DFT results

Within r2SCAN, Ba2BiMgO6 [Fm-3m] is found to have a cell volume per atom of 15 Å³/atom. SrMg$_3$Pd$_2$ [P6/mmm, hexagonal] was studied in r2SCAN, where its CIE 1976 lightness equals 88, its a* (CIELAB colour) equals -4, its b* value equals 22 and its CIELAB chroma C* equals 22.